* Y2Cu8InSn (P-4m2, tetragonal), (1 0 3) face: DFT (r2SCAN) surface energy 1.3 J/m²
* Zr3Ti4Al13 (P4/mmm, tetragonal), (1 1 3) face: DFT (r2SCAN) surface energy 1.6 J/m²
* Mo3Ni20B6 (C2/m), (20-1) surface, no spin: DFT (r2SCAN) surface energy 2.5 J/m²
* ZnBe4Se4S (P21, monoclinic), (1 0 1) face: r²SCAN+rVV10 surface energy 0.6 J/m²
* Bi2O5 (C2/c, monoclinic), (3 1 -1) face: r²SCAN+rVV10 surface energy 0.6 J/m²
* Ac2MgHfTe6 (P21/c, monoclinic), (1 0 0) face: r²SCAN+rVV10 surface energy 0.6 J/m²
* HfSe2Cl2 (C2/m, monoclinic), (0 0 1) face: r²SCAN+rVV10 surface energy 0.1 J/m²
* CsCuWTe4 (I-4, tetragonal), (1 3 0) face: r²SCAN+rVV10 surface energy 0.3 J/m²
* Al3O4(OH) (C2, monoclinic), (1 1 -1) face: DFT (r2SCAN) (remark: may be polar) surface energy 1.8 J/m²
* Pd8Ge (I4/mmm, tetragonal), (1 0 0) face: DFT (r2SCAN) surface energy 1.6 J/m²
* Mg2CdS3 (P-3m1, trigonal), (10-12) face: DFT (r2SCAN) surface energy 0.5 J/m²
* B3S3Cl3 (P63/m, hexagonal), (11-21) face: r²SCAN+rVV10 surface energy 0.1 J/m²
* Zr5Al3C (P63/mcm, hexagonal), (11-21) face: DFT (r2SCAN) surface energy 1.9 J/m²
* YPtSb (F-43m), (210) surface: DFT (r2SCAN) surface energy 1.3 J/m²
* Rb2AlBO4 (F-43m, cubic), (1 1 0) face: DFT (r2SCAN) surface energy 0.2 J/m²
* PaOI3 (C2/m, monoclinic), (2 0 -1) face: r²SCAN+rVV10 surface energy 0.1 J/m²
* ordered Ga0.2Al0.8N (P63mc, hexagonal), (10-11) face: r²SCAN+rVV10 (remark: may be polar) surface energy 2.9 J/m²
* NaIn7As6Te2 (P-4m2, tetragonal), (0 0 1) face: DFT (r2SCAN) (remark: may be polar) surface energy 0.7 J/m²
* Hg7Zn8MnSe8S8 (R3m), (0001) surface: r²SCAN+rVV10 (remark: may be polar) surface energy 0.8 J/m²
* TlBiS2 (R-3m, rhombohedral), (10-17) face: DFT (r2SCAN) surface energy 0.2 J/m²
* Nb3N5 (Cmcm, orthorhombic), (0 2 3) face: DFT (r2SCAN) surface energy 1.1 J/m²
* Sc3TlSb2Te2 (R-3m, rhombohedral), (0001) face: DFT (r2SCAN) surface energy 0.2 J/m²
* orthorhombic BaCeO3 (Pnma, orthorhombic), (1 2 1) face: DFT (r2SCAN) surface energy 0.9 J/m²
* Cs12Ag6Bi5ICl36 (C2/m, monoclinic), (1 3 -1) face: DFT (r2SCAN) surface energy 0.2 J/m²
* Hf5As4 (I4/m, tetragonal), (2 1 0) face: DFT (r2SCAN) surface energy 1.0 J/m²
* BiCu2O4 (I41/a, tetragonal), (2 1 3) face: r²SCAN+U+rVV10 surface energy 1.3 J/m²
* Hf2VSi2 (P4/mbm, tetragonal), (2 1 0) face: DFT (r2SCAN) surface energy 2.4 J/m²
* Ba11Bi4Te5 (Cc, monoclinic), (1 1 0) face: r²SCAN+rVV10 surface energy 0.5 J/m²
* Zr2WRe3 (R-3, rhombohedral), (0001) face: DFT (r2SCAN) surface energy 3.0 J/m²
* Na2Cd (P63/mmc), (10-12) surface: r²SCAN+rVV10 (remark: perhaps lowered by a distortion) surface energy 0.2 J/m²
* ZrSn2 (Fddd, orthorhombic), (0 1 1) face: DFT (r2SCAN) surface energy 0.8 J/m²
* K3MoF6 (Ia-3, cubic), (1 0 0) face: DFT (r2SCAN) surface energy 0.4 J/m²